Simulation summary

Formula	Symmetry	Case	Method	Remark	Result
CaRu$_{3}$SnGe	P-6m2	-	hybrid DFT (HSE06)	-	density of states within about 0.2 eV of the Fermi level 0.438 states/eV per atom; spin polarisation near the Fermi level -9.32 %; largest spin moment on one atom 0.687 μB
BaPbF4	P4/mmm	-	PBEsol+D3	-	transverse speed of sound in a polycrystal 1.959 km/s; elastic Debye temperature 249.9 K
CuAlSTe	Cc	+3% biaxial strain in the (001) plane, other dimensions held	DFT (PBEsol)	without LO-TO splitting	top optical phonon 376 cm-1
Sr$_{2}$N$_{2}$F	C2/c	-	r2SCAN+D3(BJ)+SOC	-	density of states within about 0.2 eV of the Fermi level 0.300 states/eV per atom